Task: estimate the HSE06 on r2SCAN geometries result for an O atom (bonded to 3 Ga; 3.63 Å from the defect) at an O vacancy (charge 0; the missing O was bonded to 3 Ga; nearest metals Ga at 1.4 Å, Ga at 1.6 Å, Ga at 2.3 Å, Ga at 3.1 Å and Ga at 3.6 Å) in amorphous form of Ga2O3 (remark: such values missed their lab check; a learned potential made the glass).
Answer: ¹⁷O quadrupolar coupling constant C_Q 4.89 MHz